Computed values

- surface-hydroxylated m-ZrO2(-111) (4.5 OH_br/nm²), surface Zr atom (bonded to 8 O; 1.6 Å below the adsorbate-free surface's top heavy atom) beside reacted acetylacetone (enol) (split into C5H7O2 (on Zr) and H (on O)), 0.75 nm⁻² coverage: r²SCAN on r²SCAN+rVV10 geometries (remark: other products may be lower) Bader atomic charge q(Zr) in the electronic ground state 2.66 e, Bader charge on Zr in the core-hole state, including the charge of the hole 2.70 e